Formula; System; Theory; Remark; Si 2p binding energy shift with respect to the same atom without the defect [eV]
SiO2 on Si(110); "Si atom (bonded to 4 O at 1.61 to 1.63 Å; 4.9 Å from the defect's centre; 5.0 Å into the amorphous SiO2 from the interface) at a Si dangling bond (backed by three O) (charge 0; spin moment 1 μB; 4.3 Å into the amorphous SiO2 from the interface) in a stack"; PBEsol ΔSCF on HSE06 geometries; "atoms' shifts narrowly missed their lab check; one small model of the interface; the mean of any spin-split line; the frozen core made Si's shifts 12% too large in test molecules"; 0.00